First-principles data

PET-MAD-S 1.6+D3(BJ) (machine-learned potential) predicts that GaBP2 (No. 160) (+1.5% uniaxial strain along [1-100]) has an E_strain of 2.029 meV per atom and a uniaxial stress (+ tensile, − compressive) of 2.789 GPa. PET-OMat-S+D3(BJ) (machine-learned potential) predicts that NbCrSr2O6 (No. 12) (+3% uniaxial strain along [010]) (remark: not the ground state) has an E_strain of 7.907 meV per atom and a uniaxial stress (+ tensile, − compressive) of 6.733 GPa. rev-vdW-DF2 gives Na2TaBiO6 (R3) (+0.8% biaxial strain in the (0001) plane) an E_strain of 0.931 meV per atom and a ⟨σ_∥⟩ (tension positive) of 1.523 GPa. PET-OMat-S (machine-learned potential) gives AlN (aluminum nitride) (No. 160) (+1.6% uniaxial strain along [0001], other dimensions held) an E_strain of 3.259 meV per atom and a uniaxial stress (+ tensile, − compressive) of 6.166 GPa. MACE-MPA-0 (machine-learned potential) gives PtSrTeO6 (No. 149) (-4.5% biaxial strain in the (0001) plane) an E_strain of 47.42 meV per atom and a ⟨σ_∥⟩ (tension positive) of -12.04 GPa. SevenNet-l3i5 (machine-learned potential) gives PtPd2V (No. 123) (-2.4% biaxial strain in the (100) plane) an E_strain of 13.65 meV per atom and a ⟨σ_∥⟩ (tension positive) of -6.442 GPa. r²SCAN+D3(BJ) predicts that ZrS2 (P63mc) (+3% uniaxial strain along [11-20], other dimensions held) has an E_strain of 8.614 meV per atom and a uniaxial stress (+ tensile, − compressive) of 3.887 GPa. rVV10 gives ZrSe5 (No. 63) (-2.4% uniaxial strain along [001]) an E_strain of 3.375 meV per atom and a uniaxial stress (+ tensile, − compressive) of -1.676 GPa. DFT-PBEsol predicts that Cd2SnO4 (cadmium stannate) (No. 55) (+3.6% shear strain between [001] and [010]) has an E_strain of 2.688 meV per atom and a σ_shear of 1.892 GPa. DFT-r2SCAN predicts that CaK2IBr3 (No. 8) (+1% uniaxial strain along [010]) has an E_strain of 0.329 meV per atom and a uniaxial stress (+ tensile, − compressive) of 0.301 GPa. AM05 gives BaAl2O4 (barium aluminate) (No. 40) (-1% biaxial strain in the (001) plane) an E_strain of 1.638 meV per atom and a ⟨σ_∥⟩ (tension positive) of -1.867 GPa. AM05 gives sphalerite-type cadmium selenide (-2.4% uniaxial strain along [111]) an E_strain of 2.889 meV per atom and a uniaxial stress (+ tensile, − compressive) of -1.375 GPa.